Simulation summary

Calculations on barium neodymium zinc oxide (BaNd$_{2}$ZnO$_{5}$) (I4/mcm) with r2SCAN+rVV10 yield a density ρ of 7.24 g cm⁻³ and a decomposition energy ΔE$_{d}$ (compound minus competing phases) of -39 meV/atom. With r2SCAN meta-GGA, we obtain for lithium barium cadmium arsenide (Li$_{2}$Ba$_{4}$Cd$_{3}$As$_{6}$) (Cmcm) a density ρ of 5.50 g cm⁻³, a decomposition energy ΔE$_{d}$ (compound minus competing phases) of -17 meV/atom and a cohesive energy of 3.14 eV atom⁻¹.